Simulation summary

GGA-PBE predicts that the HgCd (112̄0) surface (R3̄m) (3.5 Å slab) has a vacuum work function of 3.83 eV.

GGA-PBEsol gives the Ni₃Sn (100) surface (Pmmn) (4.2 Å slab) an avg. NN distance r_NN of 2.484 angstrom, an extent of the slab's atomic coordinates along the surface normal of 2.586 angstrom and a minimum atomic pair distance r_min of 2.431 angstrom.

RPBE predicts that HCu2PO5 (Pnnm) (remark: doubtful: the cell isn't fully relaxed) has a highest spin magnetic moment among all atomic sites of 0.002 μB.

rigid-ion Morse (force field) gives the MgZnO₂ (010) surface (Pmmn) (6.4 Å slab) a surface formation energy of 1.06 J/m^2.

GFN1-xTB (tight binding) predicts that SnSiGe₂ (P4̄m2) has a mixing enthalpy with respect to F4̄3m SiGe and F4̄3m SnGe of -32.07 meV per atom.

LDA predicts that a Bi-on-Te substitution (next to 3 Ge) in a sheet of GeSb₂SeTe₃ (1/12 substitution) (remark: doubtful) has a vacuum work function of 4.28 eV.

LDA predicts that the (100) surface of PdPt (P4/nmm) (4.1 Å film) has a surface formation energy of 2.43 J/m^2.

PBE+D3 predicts that cubic perovskite MgRbF₃ (Pm3̄m) has a speed of sound (longitudinal, polycrystalline) of 5.603 km s⁻¹, a speed of sound (shear waves, polycrystal) of 3.326 km s⁻¹ and an elastic Debye temperature θ_D of 453.9 K.

HSE06 gives the (001) surface of orthorhombic CaCl2 (Pnnm) (10.3 Å film) a calculated direct band gap of 6.273 eV. Experimentally, bulk CaCl2 (Pnnm) has a band gap of 10.5 eV (single crystal, XPS and quantum yield).

GGA-PBEsol gives a neutral Si monovacancy in B2 SiRu (Ru-rich limit, 32-atom supercell) a formation enthalpy of 0.16 eV.

PET-MAD-S 1.6 (machine-learned potential) predicts that the L10 PdAu (110) surface (P4/mmm) (6.0 Å slab) has a surface formation energy of 1.36 J/m^2.

GGA-PBEsol predicts that the W₆C₅ (010) surface (C2/m) (4.6 Å slab) has a vacuum work function of 4.92 eV.